- MgZn2In2Se6 (P1, no. 1), -2% isotropic strain within the (100) plane: PBEsol E_strain 4.428 meV atom⁻¹, mean biaxial stress (tension positive) -1.391 GPa
- CdBi2HfO6 (R3, no. 146): r²SCAN+D3(BJ)-ATM (remark: without LO-TO splitting) ω_max(Γ) 663 cm^-1
- Nd2AuZnSi2 (P-6m2, no. 187), at 6 gigapascals: r2SCAN magnetization M 1.2 μ_B/atom
- In2GaN3 (P-3m1), +1% biaxial strain in the (0001) plane: PBEsol (remark: without LO-TO splitting) ω_max(Γ) 544 cm^-1
- Ga4AlP4As (Imm2), +1.6% biaxial strain in the (010) plane: DD-r²SCANH calculated bandgap 2.1 eV
- Cs3RbAuI2Cl (Pm, no. 6): AM05 (remark: doubtful: it includes the strain energy of another functional's geometry) mixing energy relative to Rb4AuI2Cl and Cs4AuI2Cl in the P2/m structure 3.014 meV atom⁻¹
- NiAgIn4 (P4/mmm, no. 123): r2SCAN formation energy per atom -0.1 eV atom⁻¹
- LiZrCu4 (F-43m, no. 216), applied [110]–[001] shear of +4.5%: HSE06 (remark: without LO-TO splitting) ω_max(Γ) 372 cm^-1
- Nb2Si (P-62m, no. 189): r²SCAN-L formation energy per atom -0.5 eV atom⁻¹
- ZrNbN2 (Pmma, no. 51): PBEsol V/N 11 A^3/atom
- KGaSbH (R3m, no. 160): r²SCAN+D4 calculated bandgap 1.3 eV
- Sr6Bi3IBr2 (C2/m), +4.5% biaxial strain in the (001) plane: r2SCAN (remark: without LO-TO splitting) ω_max(Γ) 124 cm^-1
- InAlSb2 (R3m, no. 160), at the lattice parameters of InGaSb2: PBEsol (remark: without LO-TO splitting) ω_max(Γ) 316 cm^-1
- Ba2ZnSeO6 (Fm-3m, no. 225): HSE06 V/N 13 A^3/atom
- Ba3MoO6 (C2/m), +2% biaxial strain in the (010) plane, other dimensions held: r2SCAN (remark: without LO-TO splitting) ω_max(Γ) 735 cm^-1
- Ni3In2Bi (P6/mmm): SevenNet-0 (machine-learned potential) formation energy per atom -0.1 eV atom⁻¹
- Mg2CdHgTe4 (I-4, no. 82): PBEsol+D3 formation energy per atom -0.5 eV atom⁻¹
- LiMgSeCl (R3m, no. 160): TASK (remark: doubtful) direction-averaged hole mass mh (harmonic mean) 0.797 m_0
- HfIn2Zn (I-4m2, no. 119): PET-OMat-S (machine-learned potential) formation energy per atom 0.0 eV atom⁻¹
- Tl4H3F (I4/mmm, no. 139): HSE06 density of states within about 0.2 eV of the Fermi energy 0.122 states/eV per atom
- InAl3P3As (Pmm2, no. 25): r²SCAN+D3(BJ) static dielectric constant 10
- CdMgSSe (R3m, no. 160), +0.75% isotropic strain within the (0001) plane: PBEsol E_strain 0.807 meV atom⁻¹, mean biaxial stress (tension positive) 0.679 GPa
- LaNiSi2 (R3m, no. 160): HSE06 density of states within about 0.2 eV of the Fermi energy 0.411 states/eV per atom, Fermi velocity averaged over the Fermi surface 4.685 10⁵ m/s
- In2Al5Sb4As3 (R3m, no. 160), at 1 gigapascals: PBEsol lowest ω_opt(Γ) (< 0 if imaginary) 25.93 cm^-1
- Ba2IrZnN (P4/mmm, no. 123), -1% [110] uniaxial strain: PBEsol V/N 24 A^3/atom
- NaRhSe2 (R-3m, no. 166): GW (G0W0 from HSE06) calculated minimum direct band gap 1.930 eV
- W2VSi6 (Fmmm, no. 69): PBEsol bulk modulus B 216 GPa
- RbSnGaF6 (P1), on the lattice of RbSnAlF6: RS-DDH calculated minimum direct band gap 7.785 eV
- Cu2ZnCdV2O8 (C2/m, no. 12), +4.5% isotropic strain within the (001) plane: r²SCAN+D3(BJ)-ATM E_strain 24.75 meV atom⁻¹, mean biaxial stress (tension positive) 7.235 GPa
- Pd2CuZn (C2/m, no. 12): r2SCAN (remark: without LO-TO splitting) ω_max(Γ) 243 cm^-1
- Hf3Al2B4 (R32), -1.6% uniaxial strain along [1-100]: HISS density of states within about 0.2 eV of the Fermi energy 0.103 states/eV per atom, E_strain 3.335 meV atom⁻¹, σ (uniaxial, tension positive) -5.532 GPa
- VTl2F4 (I4/mmm, no. 139), (001) in-plane biaxial strain of +2.4%, no out-of-plane cell relaxation: rMS-RPBEl density of states within about 0.2 eV of the Fermi energy 0.264 states/eV per atom, spin polarisation near the Fermi level 94.44 %, maximum local spin moment 2.653 μ_B